Computed values

formula, symmetry, case, method, remark, result
Y2WMoGe2C, Cm, -, SevenNet-0 (machine-learned potential), -, heat of formation -0.57 eV atom⁻¹
Ag2BrI, -, ultrathin sheet, PBEsol+D3(BJ)+U, doubtful, valence band maximum below the vacuum level 5.83 eV
PbSnO3, Pm-3m, on the lattice of PbTiO3, r²SCAN+rVV10, -, electron effective mass m* 0.29 m_e
TaW6Mo, P4/mmm, -, BLYP, -, electronic density of states near the Fermi level (within about 0.2 eV) 0.404 states/eV per atom
W2B, I4/mcm, at 9 GPa, HISS+SOC, -, electronic density of states near the Fermi level (within about 0.2 eV) 0.374 states/eV per atom
Sn2ZrHf5Ge, Amm2, +2.4% [010] uniaxial strain, DFT-r2SCAN, -, cell parameter a 3.772 Å; lattice constant b 13.48 Å; cell length c 7.580 Å; density ρ 11.14 g/cm^3; mean NN distance 2.838 Å; shortest Zr–X distance (X in the first shell) 2.695 Å
In2Al4P3Sb3, P3m1, -, SCAN0, -, calculated band gap 1.06 eV
Ir7Ni, I4/mmm, in the NiCu7 lattice, DFT-PBEsol, -, incompressibility 897 GPa
AlRuTa, Amm2, -, DFT-PBEsol, -, electronic density of states near the Fermi level (within about 0.4 eV) 0.828 states/eV per atom
Zr2BiScBa2O9, Cmmm, -, MACE-MPA-0 (machine-learned potential), -, mean atomic volume 14.9 Å³/atom
Pb2ZnS2Se, Cmc21, -, MACE-MPA-0 (machine-learned potential), -, heat of formation -0.52 eV atom⁻¹
LiSc4Ru2, R-3m, -, DFT-HSE06, -, incompressibility 94 GPa